First-principles data

- Heusler VMn2Al (space group Fm-3m), Al-site Ga, 12.5% Ga: PBEsol (remark: doubtful) a-axis length 5.739 Å, average distance from the impurity site to the 8 nearest atoms 2.490 Å, volume change per atom -0.044 %
- Hf3As2S3 (space group P-62m), As-site Si, 1 in 6: PBE a-axis length 7.172 Å, lattice parameter c 3.674 Å, average distance from the impurity site to the 6 nearest atoms 2.855 Å, volume change per atom -0.585 %
- cubic SrTiO3 (space group Pm-3m): GW (G₀W₀@PBE) calculated energy band gap 3.27 eV [experimental value: band gap 3.2 eV (298 K)]
- K3TaNb2O9 (space group P4mm), neutral O vacancy (site 3 of 6), 30-atom cell: PBE (remark: doubtful: the moment doesn't fit the electron count, so bands are partly filled on this k-mesh) net μ_spin per cell 1.607 Bohr magnetons, maximum site-projected spin moment 0.388 Bohr magnetons
- Ca2ZrTiO6 (space group I4/m): PBEsol (remark: doubtful: it includes the strain energy of another functional's geometry) formation energy from the elements -3.26 eV per atom
- hcp Ru (space group P6_3/mmc), neutral Ru self-interstitial, 36-atom cell, from the pure elements: EAM (force field) energy of formation 5.58 eV
- NASICON-type CaTi4P6O24, neutral Ti vacancy (site 1 of 2), 35-atom cell: PBEsol calculated largest eigenvalue gap in the neighborhood of the Fermi level 2.332 eV, calculated occupied-unoccupied gap 0.042 eV
- GeSi5 (space group I-4m2), neutral Si vacancy (site 3 of 3), 30-atom cell, Ge-rich: MS2 (remark: doubtful: it includes the strain energy of another functional's geometry) energy of formation 4.02 eV